* MoGeO2 (space group P3m1): r2SCAN+rVV10 reflectance at 589 nm 77.66 %, refractive index at 589 nm 1.175, extinction coefficient at 589 nm 4.038, refractive index at 193 nm 2.061, extinction coefficient at 193 nm 1.306
* MnRh7 (space group Fm-3m): BEEF-vdW computed band gap 0.00 eV
* Pd3PtNi6 (space group Cm), Cm order with 36% unlike pairs: EAM (force field) energy relative to the Pm order with 54% unlike pairs -9.564 meV/atom
* SrSnS2 (space group Amm2): rVV10 lowest optical phonon at the zone centre (negative if imaginary) -76.72 cm⁻¹
* Mo1 Nb7 (space group P4/mmm), under biaxial strain of -1.5% in the (110) plane: r2SCAN meta-GGA lattice constant a 3.285 Å, lattice constant c 12.98 Å, density 8.857 g/cm³, mean distance to the nearest neighbour 2.782 Å, shortest distance from Nb to its first shell of neighbours 2.759 Å, longest distance from Nb to its first shell of neighbours 3.289 Å
* B1 C1 In2 Ni2 Rh4 (space group I4/mmm): vdW-DF-C09 (remark: doubtful: it includes the strain energy of another functional's geometry) energy of formation -0.24 eV per atom
* C$_8$H$_{12}$O$_4$ (space group P$\bar{1}$), pressurized to 6 GPa: HSE06+D3(BJ) (remark: without LO-TO splitting) top optical phonon 3672 cm⁻¹
* BaP2O6 (space group C2/c): HSE06 hybrid DFT computed smallest direct gap 7.250 eV